With rev-vdW-DF2, we obtain for the vaporization of solid BiF5 to BiF5(g) (chain structure, space group I4/m, 1 formula unit per primitive cell) (remark: this method missed its lab check on differences between like compounds; the crystal's bond lengths may be wrong, to judge by measurements; this functional's sublimation energies depend on the pseudopotentials) a static energy of sublimation ΔE_sub, phonons and molecular vibrations excluded of 92.1 kJ/mol and an enthalpy of sublimation at 298 K of 87.3 kJ/mol.
Calculations on solid B3N9Cl6 (SMILES N#[N+]N1[B-](Cl)(Cl)N([N+]#N)[B-](Cl)(Cl)N([N+]#N)[B-]1(Cl)Cl) (molecular crystal in the P21/c structure, primitive cell of 4 formula units) with r²SCAN-D4//rev-vdW-DF2 (remark: the same calculation in rev-vdW-DF2 missed its lab check on differences between like compounds) yield a static energy of sublimation ΔE_sub, phonons and molecular vibrations excluded of 90.4 kJ/mol, an enthalpy of sublimation at 298 K of 85.5 kJ/mol and a D4 term of the sublimation energy excluding zero-point and thermal effects of 58.7 kJ/mol.
With r²SCAN+rVV10//rev-vdW-DF2, we obtain for the sublimation Zn2(C9H18NO)2(Et)2(s) → Zn2(C9H18NO)2(Et)2(g) (C9H18NO has SMILES CC1(C)CCCC(C)(C)N1[O-]) (molecular crystal, space group P-1, 1 formula unit per primitive cell, an ordered model of a disordered crystal) (remark: the same calculation in rev-vdW-DF2 missed its lab check on differences between like compounds) a static energy of sublimation ΔE_sub, phonons and molecular vibrations excluded of 148.7 kJ/mol and an enthalpy of sublimation at 298 K of 145.4 kJ/mol.
With r²SCAN-D4//rev-vdW-DF2, we obtain for solid Hf(C5Me5)2H2 (molecular crystal in P21212, 8 formula units in the primitive cell, hypothetical structure modelled on the Zr analogue) (remark: the same calculation in rev-vdW-DF2 missed its lab check on differences between like compounds) a static energy of sublimation ΔE_sub, phonons and molecular vibrations excluded of 106.1 kJ/mol, a ΔH_subl at 298 K (est., static energy less 2RT) of 101.1 kJ/mol and a D4 term of the sublimation energy excluding zero-point and thermal effects of 71.8 kJ/mol.
Calculations on solid Ir(C10H16)(C5Me5) (C10H16 has SMILES CC1=C(C)C(C)C(C)=C1C) (molecular crystal, space group Pbca, 8 formula units per primitive cell, hypothetical packing copied from the Rh analogue) with rev-vdW-DF2 (remark: this method missed its lab check on differences between like compounds; this functional's sublimation energies depend on the pseudopotentials) yield a static energy of sublimation ΔE_sub, phonons and molecular vibrations excluded of 107.0 kJ/mol, a ΔH_subl at 298 K (est., static energy less 2RT) of 102.0 kJ/mol, a cohesive energy of the crystal relative to unrelaxed molecules of 109.7 kJ/mol and a ΔE_intra (crystal conformation → relaxed gas-phase conformation) of -2.7 kJ/mol.
With r²SCAN-D4//rev-vdW-DF2, we obtain for solid C7H20BNSi (SMILES [BH3-][N+]1([Si](C)(C)C)CCCC1) (molecular crystal in the P21/c structure, primitive cell of 4 formula units) (remark: the same calculation in rev-vdW-DF2 missed its lab check on differences between like compounds) a static energy of sublimation ΔE_sub, phonons and molecular vibrations excluded of 90.4 kJ/mol, an enthalpy of sublimation at 298 K of 85.6 kJ/mol and a D4 term of the sublimation energy excluding zero-point and thermal effects of 48.9 kJ/mol.
With rev-vdW-DF2, we obtain for solid Cr(C6H5F)(CO)3 (C6H5F has SMILES Fc1ccccc1) (molecular crystal, space group P21/c, 4 formula units per primitive cell) (remark: this method missed its lab check on differences between like compounds; this functional's sublimation energies depend on the pseudopotentials) a static energy of sublimation ΔE_sub, phonons and molecular vibrations excluded of 99.8 kJ/mol, an enthalpy of sublimation at 298 K of 93.6 kJ/mol, a cohesive energy of the crystal relative to unrelaxed molecules of 104.3 kJ/mol and a ΔE_intra (crystal conformation → relaxed gas-phase conformation) of -4.5 kJ/mol.
With r²SCAN+rVV10//rev-vdW-DF2, we obtain for the sublimation 1/2 Hf2(C7H17N2O)2(OiPr)6(s) → HfC16H38N2O4(g) (C7H17N2O has SMILES CN(C)CC([O-])CN(C)C) (molecular crystal, C2/c, Z = 4 per primitive cell, hypothetical packing taken from the Zr analogue, ordered model of a disordered structure) (remark: the same calculation in rev-vdW-DF2 missed its lab check on differences between like compounds) a static energy of sublimation ΔE_sub, phonons and molecular vibrations excluded of 189.0 kJ/mol and a ΔH_subl at 298 K (est., static energy less 2RT) of 184.0 kJ/mol.
Calculations on solid Hf(C8H14NO2)2(NEt2)2 (C8H14NO2 has SMILES COCCN=C(C)C=C(C)[O-]) (molecular crystal, P21/c symmetry, primitive-cell Z = 4, hypothetical structure with the Zr analogue as template) with PBE0-D4//rev-vdW-DF2 (remark: the same calculation in rev-vdW-DF2 missed its lab check on differences between like compounds) yield a static energy of sublimation ΔE_sub, phonons and molecular vibrations excluded of 125.4 kJ/mol, a ΔH_subl at 298 K (est., static energy less 2RT) of 120.5 kJ/mol and a D4 term of the sublimation energy excluding zero-point and thermal effects of 155.0 kJ/mol.
With PBE0-D4//rev-vdW-DF2, we obtain for the sublimation Ga2(C4H7O3)2(Me)4(s) → Ga2(C4H7O3)2(Me)4(g) (C4H7O3 has SMILES COC(=O)C(C)[O-]) (molecular crystal, space group P21, 2 formula units per primitive cell) (remark: the same calculation in rev-vdW-DF2 missed its lab check on differences between like compounds) a static energy of sublimation ΔE_sub, phonons and molecular vibrations excluded of 110.9 kJ/mol, an enthalpy of sublimation at 298 K of 106.2 kJ/mol and a D4 term of the sublimation energy excluding zero-point and thermal effects of 118.1 kJ/mol.
With PBE0-D4//rev-vdW-DF2, we obtain for solid Ru(C9H5F3N3)2(CO)2 (C9H5F3N3 has SMILES FC(F)(F)c1cc(-c2ccccn2)[n-]n1) (molecular crystal, space group Pbca, 8 formula units per primitive cell) (remark: the same calculation in rev-vdW-DF2 missed its lab check on differences between like compounds) a static energy of sublimation ΔE_sub, phonons and molecular vibrations excluded of 162.2 kJ/mol, a ΔH_subl at 298 K (est., static energy less 2RT) of 157.3 kJ/mol and a D4 term of the sublimation energy excluding zero-point and thermal effects of 162.3 kJ/mol.
With PBE0-D4//rev-vdW-DF2, we obtain for solid Lu(C10H10F7O2)3(phen) (C10H10F7O2 has SMILES CC(C)(C)C(=O)C=C([O-])C(F)(F)C(F)(F)C(F)(F)F) (molecular crystal, space group P21/c, 4 formula units per primitive cell, hypothetical packing copied from the Dy analogue) (remark: the same calculation in rev-vdW-DF2 missed its lab check on differences between like compounds) a static energy of sublimation ΔE_sub, phonons and molecular vibrations excluded of 161.4 kJ/mol, a ΔH_subl at 298 K (est., static energy less 2RT) of 156.5 kJ/mol and a D4 term of the sublimation energy excluding zero-point and thermal effects of 191.3 kJ/mol.
With r²SCAN+rVV10//rev-vdW-DF2, we obtain for solid Mg(C5Me5)(C2H12B2N)(thf) (C2H12B2N has SMILES [BH3-][N+]([BH3-])(C)C) (molecular crystal in the P21/c structure, primitive cell of 4 formula units) (remark: the same calculation in rev-vdW-DF2 missed its lab check on differences between like compounds) a static energy of sublimation ΔE_sub, phonons and molecular vibrations excluded of 138.7 kJ/mol and an enthalpy of sublimation at 298 K of 134.0 kJ/mol.
With r²SCAN+rVV10//rev-vdW-DF2, we obtain for the sublimation 1/2 In2(C8H15N2)2(Et)4(s) → InC12H25N2(g) (C8H15N2 has SMILES CCC(C)N=C1CCC[N-]1) (molecular crystal, space group P21/c, 2 formula units per primitive cell, hypothetical packing copied from the Al analogue) (remark: the same calculation in rev-vdW-DF2 missed its lab check on differences between like compounds; the real compound may be bridged, and far less volatile) a static energy of sublimation ΔE_sub, phonons and molecular vibrations excluded of 126.9 kJ/mol and a ΔH_subl at 298 K (est., static energy less 2RT) of 121.9 kJ/mol.
Calculations on the sublimation 1/2 Zn2(C6H19N4Si)2(hmds)2(s) → ZnC12H37N5Si3(g) (C6H19N4Si has SMILES CN(C)[Si]([NH-])(N(C)C)N(C)C) (molecular crystal in the P21/c structure, primitive cell of 2 formula units) with PBE0-D4//rev-vdW-DF2 (remark: the same calculation in rev-vdW-DF2 missed its lab check on differences between like compounds) yield a static energy of sublimation ΔE_sub, phonons and molecular vibrations excluded of 151.7 kJ/mol and a ΔH_subl at 298 K (est., static energy less 2RT) of 146.7 kJ/mol.
Calculations on the sublimation Ga2(CH2SiMe3)4(dmae)2(s) → Ga2(CH2SiMe3)4(dmae)2(g) (CH2SiMe3 has SMILES C[Si](C)(C)[CH2-]) (molecular crystal, C2/c symmetry, primitive-cell Z = 2, hypothetical structure with the In analogue as template) with r²SCAN-D4//rev-vdW-DF2 (remark: the same calculation in rev-vdW-DF2 missed its lab check on differences between like compounds) yield a static energy of sublimation ΔE_sub, phonons and molecular vibrations excluded of 151.9 kJ/mol, a ΔH_subl at 298 K (est., static energy less 2RT) of 147.0 kJ/mol and a D4 term of the sublimation energy excluding zero-point and thermal effects of 112.2 kJ/mol.